According to one-shot HSE06 on r²SCAN+rVV10 orbitals and geometries, a slab model of the tetragonal HfO2 (101) surface (P42/nmc, free-standing, 6 cation layers) (indexed on a 3.6 × 3.6 × 5.2 Å cell, bare, doped with 2 N for O and 1 O vacancy per 45 Å² cell, dopants in the second cation layer) (remark: the same calculation in r2SCAN+rVV10 missed its lab check; the doped film is only metastable; the doped film is only metastable with the dopants in the middle) has a segregation energy (mid-slab reference, negative values favourable) of -0.574 eV per N. According to LDA on r²SCAN+rVV10 geometries, a slab model of the tetragonal Hf0.5Zr0.5O2 (101) surface (P42/nmc, free-standing, 6 cation layers) (indexed on a 3.6 × 3.6 × 5.2 Å cell, Hf and Zr in alternate planes, bare, doped with 2 N for O and 1 O vacancy per 45 Å² cell, dopants in the second cation layer) (remark: the same calculation in r2SCAN+rVV10 missed its lab check; the doped film is only metastable; the doped film is only metastable with the dopants in the middle) has a segregation energy (mid-slab reference, negative values favourable) of -0.565 eV per N.